Simulation summary

orthorhombic ordered Mo0.5W0.5Pt2 (Pmmn), (2,2) superlattice by PET-MAD-S 1.6 (machine-learned potential) => formation enthalpy -0.37 eV per atom
monoclinic RhMnAu2S4 (P2), (1,1) superlattice by r2SCAN meta-GGA (remark: doubtful: it includes the strain energy of another functional's geometry) => formation enthalpy -0.43 eV per atom
Mn2Co4AlGe (P4/mmm), 1 + 1 superlattice by PET-OMat-S (machine-learned potential) => formation enthalpy -0.33 eV per atom
B19 TiAu (Pmma) by DFT (PBEsol) => formation enthalpy -0.44 eV per atom
hexagonal ZnCaOS (P6_3mc) by r2SCAN meta-GGA => formation enthalpy -2.11 eV per atom
Pt3Rh3Mg4In2 (P4/mmm), 1 + 1 superlattice by DFT (PBEsol) => formation enthalpy -0.59 eV per atom
Ag2SiSTe2 (Cmc21) by HSE06 hybrid DFT => formation enthalpy -0.22 eV per atom
Zr2PtCo3Si2Ge2 (Pm), 2 + 2 superlattice by MACE-MPA-0 (machine-learned potential) => formation enthalpy -0.67 eV per atom
tetragonal VGe2 (I4/mmm) by DFT (PBEsol) => formation enthalpy -0.23 eV per atom
orthorhombic GaAlIn2Zr4 (Cmmm), (1,1) superlattice by r²SCAN+rVV10 (remark: doubtful: it includes the strain energy of another functional's geometry) => formation enthalpy -0.46 eV per atom
orthorhombic SnY (Cmcm) by HSE06 hybrid DFT => formation enthalpy -0.88 eV per atom
Ca2Pd2In (Immm) by vdW-DF-C09 (remark: doubtful: it includes the strain energy of another functional's geometry) => formation enthalpy -0.72 eV per atom